Formula & Symmetry & Case & Functional & Remark & Ionization energy [eV] \\
\hline
tetragonal H4NBr & - & 2D slab, layer count 1 & LDA & - & 7.25 \\
Nb2Sn3S10 & C2/m, no. 12 & 2D slab, 2-layer & HSE06+D3(BJ) & - & 5.97 \\
MgZn2SSe2 & I-4m2, no. 119 & (100) facet, 9.9-Å-thick slab & HSE03 & - & 6.44 \\
SbBO3 & P-1 & sheet, 4 layers & LDA & - & 6.00 \\
CdI2-type SiS2 & P-3m1, no. 164 & 2D slab, 2-layer & rMS-RPBEl & - & 6.43 \\
Rb2ZrCl4Br2 & I4/m & (101) surface, 17.9 Å film & HSE06 & - & 7.60 \\
AuCuF6 & R-3, no. 148 & (11-20) facet, 10.6-Å-thick slab & N12 & - & 8.81 \\
ZrMoS2Te2 & Cm, no. 8 & 2D slab, layer count 1 & HISS & doubtful & 6.36 \\
Al2AsSb & P3m1 & (11-20) surface, 10.4 Å film & PBEsol & - & 5.04 \\
Cs2SrZn2S4 & C2/m, no. 12 & (010) facet, 8.1-Å-thick slab & HSE06 & - & 4.69 \\
K2CuCoH6 & P-3m1, no. 164 & (11-20) facet, 11.1-Å-thick slab & LAK & - & 3.21 \\
CdHfF6 & Fm-3m, no. 225 & (001) facet, 4.2-Å-thick slab & r2SCAN+D3(BJ)-ATM & - & 9.50 \\
Pb2O3 & - & film, in (001) orientation,, approximately 9 Å thick, with Si on the outermost Pb sites & PBEsol & - & 5.88 \\
AgBi3O4Br2 & Amm2 & (110) surface, 5.9 Å film & HSE06 & - & 5.82 \\
Sr3SiO & Pnma, no. 62 & (001) facet, 7.0-Å-thick slab & HSE06 & - & 2.10 \\
Rb2HOBr & P2_1/m, no. 11 & (010) facet, 4.4-Å-thick slab & r²SCAN & - & 4.89 \\